Simulation summary

Tl3(SeO4)2 (space group R-3m, No. 166) | r²SCAN+rVV10 | nearest neighbours (Se–O) 1.63 Å | nearest neighbours (Tl–O) 2.56 Å
zirconium diphosphide (ZrP2) (space group P4/nmm, No. 129) | r2SCAN | nearest neighbours (P–P) 2.52 Å | nearest neighbours (Zr–P) 2.69 Å
BaSbAsO6 (space group P312) | r2SCAN | nearest neighbours (As–O) 1.85 Å | nearest neighbours (Sb–O) 1.99 Å | nearest neighbours (Ba–O) 2.70 Å
WPd4Ag (space group Pmmm, No. 47) | r2SCAN | nearest neighbours (Pd–Pd) 2.65 Å | nearest neighbours (W–Pd) 2.66 Å | nearest neighbours (Ag–Ag) 2.77 Å
SrAu3In3 (space group Pmmn, No. 59) | r2SCAN | nearest neighbours (Au–In) 2.72 Å | nearest neighbours (Sr–Au) 3.36 Å
Zn3(PO4)2·8H2O (space group C2/m) | r²SCAN+rVV10 | nearest neighbours (H–O) 0.98 Å | nearest neighbours (P–O) 1.54 Å | nearest neighbours (Zn–O) 2.01 Å
Sr3Ir2Ga2 (space group Pbcm, No. 57) | r2SCAN | nearest neighbours (Ir–Ga) 2.53 Å | nearest neighbours (Sr–Ga) 3.02 Å | nearest neighbours (Sr–Ir) 3.06 Å
BaCa5Ag6 (space group Cmmm) | r2SCAN | nearest neighbours (Ca–Ag) 3.10 Å | nearest neighbours (Ba–Ag) 3.37 Å